First-principles data

* process ReI2(g) + e⁻ → ReI(g) + I⁺(g) + 2e⁻: B2GP-PLYP-D3(BJ)//ωB97X-D3(BJ) (remark: not checked against measurements; includes a large, rough spin-orbit shift; a ground state's spin is unsure) reaction threshold energy from thermochemistry at 0 K 13.82 eV
* monoclinic (P21/c) Hf0.5Zr0.5O2 with Sr on 3.12% of the cation sites and compensating vacancies on 1.56% of the O sites, clamped to the polar phase's (111) plane at +2% biaxial strain, in its own lowest orientation, one quasi-random Zr16Hf15SrO63 cell: r²SCAN+rVV10 effective CN of O 3.3, mean interatomic distance from O to its bonded neighbors 2.129 angstrom
* a-SiO2 (4.1 OH/nm²), reaction O-H* + Hf(MeCp)2Me2 → O-Hf(MeCp)Me2* + MeCpH (Hf(MeCp)2Me2 = dimethylbis(methylcyclopentadienyl)hafnium), 1.45 nm² supercell: ωB97M-V//r²SCAN+rVV10 (remark: not checked against measurements; one patch of a glass that a learned potential made; the slab has a lower form) ΔE_rxn (separated reactants → adsorbed products) -1.15 eV, overall energy change of reaction from isolated reactants to isolated products -0.30 eV, byproduct desorption energy, E_des 0.85 eV
* unmodified anatase TiO2(001), etch step CH3Cl(g) → CH3 (on 1 O) + Cl (on 1 Ti) (CH3Cl breaking its C-Cl bond), 1.28 nm² surface cell: HSE06-D3(BJ)//r²SCAN+rVV10 (remark: not checked against measurements) adsorption energy before reaction (negative if bound) -0.63 eV, reaction energy ΔEr from the isolated reactants to the product -1.65 eV
* clean NiAl(110) surface, surface Ni atom (bonded to 6 Al and 4 Ni, and to Cl of the adsorbate; 0.1 Å below the adsorbate-free surface's top heavy atom) beside reacted GaCl3 (split into Cl2Ga (on Al and Ni) and Cl (on Al and Ni)), θ = 1.08 nm⁻²: r²SCAN on r²SCAN+rVV10 geometries (remark: other products may be lower) Bader charge on Ni in the ground state -1.40 e, final-state Bader charge of Ni, including the core-hole charge -0.63 e
* a-Al2O3 (7.2 OH/nm²), reaction MoCl5 → MoCl4* + Cl* at a full inhibitor layer of iodoethane (bound by EtI + H* → C2H5* + HI; 4.5 per nm²), less one molecule per cell,, 1.11 nm² supercell: optB88-vdW//r²SCAN+rVV10 (remark: not checked against measurements; a higher saddle may lie on the way; an unconfirmed saddle; one patch of a glass that a learned potential made; the slab has a lower form) transition-state energy relative to the separated reactants -0.39 eV, activation barrier from the adsorbed state 0.48 eV, transition-state energy difference between the inhibited and uninhibited surfaces (inhibited − uninhibited, each at its best site) 1.19 eV
* gaseous Ru(CO)(N2), name: carbonyl(dinitrogen)ruthenium: r²SCAN-D4//ωB97X-D3(BJ) (remark: the singlet is spin-contaminated, so the true gap is probably about twice this) S–T gap E_singlet − E_triplet (without ZPVE) 0.37 eV
* tetragonal CuAl2 (copper dialuminide) (space group I4/mcm), random vacancies on the Cu sublattice, concentration 36% on the copper sublattice, 11.9 per 100 sites overall: PBEsol (remark: a cell changed shape, which a film might not allow) DOS at EF 0.40 states/(eV atom)